## cubic Mo$_{7}$W (space group #229), substitutional Au on the W site (Au$_\text{W}$), substitution level 1/4
GGA-PBEsol results
remark: doubtful: the average over energy may be far from the value at the Fermi level itself, and can even change the other way
density of states within about 0.4 eV of the Fermi level: 0.676 states/eV per atom

## tetragonal Li$_{2}$BaGa$_{2}$ (100) surface (space group #139), film thickness 9.9 Å
PET-OMat-S (machine-learned potential) results
surface energy: 0.44 J/m2

## trigonal Nb$_{3}$MoCrN$_{5}$ (space group #156)
r²SCAN results
density of states within about 0.4 eV of the Fermi level: 0.403 states/eV per atom

## periclase (magnesium monoxide), (110) facet, film thickness 10.5 Å
HSE06@PBE results
electron affinity: 2.38 eV
measured: MgO (Fm-3m): electron affinity = 1 eV

## Cd3CoSe2S2 (space group Amm2)
RPBE results
magnetic moment: 0.38 μB/atom

## InGaSSe, substitutional As on the S site (As$_\text{S}$) in a sheet, substitution level 1/9
GGA-PBEsol results
ionization potential: 5.79 eV

## tetragonal IrCuAl$_{4}$ (space group #97)
GGA-PBE results
remark: doubtful
density of states within about 0.2 eV of the Fermi level: 0.360 states/eV per atom

## tetragonal AuCuIn$_{4}$ (space group #97)
GGA-PBEsol results
volume: 20.4 Å³/atom